Computed values

At the r²SCAN level, MgZr4N6 in C2/m, #12 (temperature: 300) shows a phonon thermal conductivity along the c axis at 300 K from r2SCAN Boltzmann transport calculations of 5.82 W/(m·K). According to perturbation theory (r2SCAN), GaSiO2N in C2/m, #12 (temperature: 300, bands: hse06, carriers: electrons, doping: 19) has a high-frequency dielectric constant used as input to AMSET of 4.0. At the r²SCAN level, MgBe3O4 in P-43m, #215 shows a G-modulus of 103 GPa and an elastic modulus of 262 GPa. According to r²SCAN, a (001) slab of In2Ga2Hf5O16 in C2/m, #12 has an IP of 6.69 eV.